When a single gas-phase pair of neutral Kr and Hf atoms (lowest electronic state found, positive if the Hf end is positive) is calculated with scalar-relativistic r2SCAN, the dipole moment at a separation of 1.4 Å is -0.24 D, the dipole moment at a separation of 1.5 Å is -0.37 D, the dipole moment at a separation of 1.6 Å is -0.66 D, the dipole moment at a separation of 1.8 Å is -1.91 D, the dipole moment at a separation of 2 Å is -2.52 D and the dipole moment at a separation of 2.2 Å is -2.94 D.

We ran optB88-vdW//r2SCAN+rVV10 on the reaction O-H* + MoCl5 → O-MoCl4* + HCl at a full inhibitor layer of butylphosphonic acid (bound by BuPO3H2 + OH* → PC4H10O3* + H2O; 3.4 per nm²), less one molecule per cell, on a-SiO2 slab with 4.1 surface OH per nm² (1.45 nm² cell) (remark: not checked against measurements; from a constrained structure, not a true saddle; one patch of a glass that a learned potential made; the slab has a lower form) and found that its transition-state energy referenced to the reactants at infinite separation is 0.08 eV, its activation barrier relative to the adsorbed state is 1.94 eV and its increase in TS energy caused by the inhibitor, relative to the uninhibited surface, each at its best site is 0.70 eV.